PBE+D3(BJ) gives an ultrathin sheet of P1 Sb1 (space group Aem2) (3L) a cleavage energy of 0.78 J/m².